[r²SCAN+rVV10] lead-doped HfO2 in the polar Pca2_1 phase, Pb on 3.12% of cation sites with compensating V_O on 1.56% of O sites, unstressed, disorder represented by a single Hf31PbO63 quasirandom cell (remark: not checked against measurements): BH = 213 GPa, polycrystalline shear modulus in the Hill approximation = 114 GPa
[RPBE//rev-vdW-DF2] RhCl adsorbed on Rh(111) precovered with 4.0 CO per nm², 1.01 nm² cell (remark: the same calculation in rev-vdW-DF2 missed its lab check on clean surfaces): formation energy relative to Rh(s), HCl(g) and H2(g) = 0.61 eV, change in E_ads with respect to the pristine surface (positive = less strongly bound) = 0.08 eV
[HSE06 ΔSCF on r²SCAN+rVV10 geometries] non-crystalline Al2O3 carrying 7.2 fluorine atoms per nm² of surface, O atom (bonded to O and Al of the surface) of adsorbed atomic O, adsorbate coverage of 0.90 per nm² (remark: its lab check passed, but had no case like this; one small patch, and a learned potential made the glass; the surface is metastable, as it has a lower form; a bond of the surface opens; less sure, as electrons probably drifted into a level that the hole pulls down): O 1s core-electron binding energy (CEBE) from the adsorbate-free substrate's vacuum level on a scale anchored to one measured line = 538.89 eV, XPS chemical shift of O 1s from the substrate component = 1.18 eV
[PBEsol on HSE06 geometries] InGaZnO4 (P2/m), nitrogen–nitrogen complex (N_O–N_O), Ga and Zn ordered in rows, charge +3, spin 1/2, on the O site with 2 Ga and 2 Zn at a mean 1.99 Å and the O site with 1 Ga and 3 In at a mean 2.15 Å, about Cs symmetry, nucleus: Ga with 3 O at 1.80 to 1.83 Å and 1 N at 1.98 Å, 2.47 Å from the atom with the most spin (remark: the isotropic part lacks core polarization): isotropic hf interaction constant a of ⁶⁹Ga = 312 MHz, ⁶⁹Ga anisotropic hyperfine parameter b (A∥ = a + 2b) = 27.2 MHz
[rev-vdW-DF2] pristine Ru(0001), ordered monolayer of the carboxylic acid C12H24O2 (R-COOH → RCOO* + ½ H2, R = undecyl), molecules packed at 4.54 per nm², 2 to a cell: no. of gauche bonds in tails = 0 per cell, average number of bonds anchoring the adsorbate to the surface = 2 per molecule, mean bond length between adsorbate O and surface Ru = 2.09 Å
[one-shot HSE06 on r²SCAN+rVV10 orbitals and geometries] unsupported 6-cation-layer (001) slab cleaved from ferroelectric o-ZrO2 (Pca21), polar c axis, 2 F⁻ adsorbed on the positive surface and 2 O replaced by F on the negative surface per 27 Å² cell, faces labeled by the as-cut polarization (remark: not checked against measurements): parent-crystal ΔE vs. bulk monoclinic (P21/c) = 62.4 meV per cation
[HSE06-D3(BJ)//r²SCAN+rVV10] Si0.5Ge0.5(100)-(2×1), with one Cl on each dimer atom, etch step (*Ge)2SiCl2 + HCl(g) → (*Ge)SiCl3 + *GeH (HCl breaking the Si-Ge back bond; once the site has reacted with 1 HCl), at the Si that starts bonded to Cl at 2.05, Cl at 2.07, Ge at 2.40 and Ge at 2.41 Å, whose 2.41 Å bond breaks, 1.22 nm² cell (remark: includes the strain of a crowded layer; its k-points omit Γ, so the gap may be too wide; one random arrangement of the alloy; other bonds change too): calculated electronic band gap of the product-adsorbed thin slab, with surface states included = 1.48 eV
[r²SCAN+rVV10//rev-vdW-DF2] reaction Mo(PhMe)2(g) + 14 H2O2(g) → Mo(s) + 14 CO2(g) + 22 H2(g) (remark: this method missed its lab check, putting depositions too far uphill): electronic energy of reaction = -35.36 eV, ΔG_rxn (200 °C, each gas at 1 bar) = -51.32 eV, ΔG_rxn (300 °C, each gas at 1 bar) = -53.78 eV, ΔG_rxn (400 °C, each gas at 1 bar) = -56.27 eV
[rev-vdW-DF2] Ta(HBr)(NH)Br3(ads) on nitrogen-terminated ε-TaN(10-11): net Bader charge of the adsorbate = -1.02 e, work function shift on adsorption at 1 adsorbate per 1.12 nm² = -0.64 eV, upper end of the adsorbate's harmonic vibrational spectrum = 3254 1/cm
[RPBE] diffusion of the Co self-interstitial along the coincidence interface of B20 CoSi(001) with bcc Ta(110), matched at 6:15 surface cells, rotated by 1°, Ta strained by 2.7% and -3.2% (remark: the same calculation in r2SCAN missed its lab check; an idealized interface; not relaxed in its magnetic state; the interface was relaxed in a higher electronic state): energy change on moving the defect from bulk CoSi to the boundary (negative if energetically favourable) = -4.02 eV
[HSE06 ΔSCF] polar-oriented GaN with Si3N4 overlayers, N atom (bonded to 2 Si at 1.74 to 1.75 Å and 1 Ga at 1.92 Å; 3.0 Å from the defect's centre; 1.1 Å into the amorphous Si3N4 from the interface at the Ga face (0001) of GaN) at an N vacancy (charge 0; spin moment 1 μB; 1.4 Å into the GaN from the interface at the Ga face (0001) of GaN) in a stack (remark: atoms' shifts narrowly missed their lab check; one small model of the interface; the mean of any spin-split line; includes this model's interface dipole): N 1s XPS peak shift towards higher binding energy from the mean peak position inside defect-free GaN = -0.25 eV
[BEEF-vdW on rescaled rev-vdW-DF2 geometries] outward diffusion of H at the Co/Si-terminated CoSi2(110) surface, 1.2 H atoms/nm², from its most stable site up to 2.15 Å deep to that on the surface (remark: not checked against measurements): overall activation energy (no ZPE) = 0.05 eV
[RPBE//rev-vdW-DF2] the reaction SiCl2N(CH3)2* → SiClN(CH3)2* + Cl* on Si-terminated ZrSi2(021) (axes c < a < b) (remark: the barrier may be too low, as DFT didn't follow the whole path): barrier height from the adsorbed reactant to the transition state = 0.67 eV
[r²SCAN+rVV10] a shorted capacitor of tetragonal (P4mm) PbTiO3 (001) between VN(001) electrodes, 17 cation planes thick, ending in TiO2, rock-salt VN strained to fit the film, abrupt single-domain model, at the interface that the polarization points toward (remark: not checked against measurements; the electrode is strained by up to 5.3%): areal number density of film Ti to electrode V contacts = 26.6 per nm², shortest distance from a film titanium atom to an electrode vanadium atom = 2.74 Å, average contact length d_avg from titanium in the film to vanadium in the electrode = 2.74 Å
[transition-state theory on rev-vdW-DF2//r²SCAN+rVV10] bare Cu(111) surface, reaction [C3H7Cl2Si]* + HfCp(NMe2)3 → NMe2* + [C3H7Cl2Si]Hf(C5H5)(NMe2)2* (HfCp(NMe2)3 = (cyclopentadienyl)tris(dimethylamido)hafnium) at a full inhibitor layer of trichloro(propyl)silane (bound by Si(nPr)Cl3 → SiC3H7Cl2* + Cl*; 2.0 per nm²), A = 1.48 nm², P = 10 Pa (remark: not checked against measurements; a product has no bond to the surface, and might desorb; an unconfirmed saddle; other bonds change too; the product can fall back, so it assumes a further step that takes 1 s; with estimated vibrations): common logarithm of the net per-site reaction rate in s⁻¹ at 150 °C, competition from other reactions ignored = -13.1, common logarithm of the net per-site reaction rate in s⁻¹ at 250 °C, competition from other reactions ignored = -11.3, common logarithm of the net per-site reaction rate in s⁻¹ at 350 °C, competition from other reactions ignored = -11.5
[LDA on r²SCAN+rVV10 geometries] unsupported 8-cation-layer (011) slab cleaved from ferroelectric o-Hf0.5Zr0.5O2 (Pca21), c-axis polarization, alternating hafnium and zirconium planes, NH3 uptake of 3 per 37 Å² per side (remark: not checked against measurements): parent-crystal ΔE vs. bulk monoclinic (P21/c) = 43.3 meV per cation